| Formula | Symmetry | Theory | Shortest Te–neighbor distance in the first coordination shell [Å] | First-shell Te bond distance (max.) [Å] |
|---|---|---|---|---|
| Bi2Sb2STe5 | C2/m | PBE+D3(BJ) | 2.992 | 3.158 |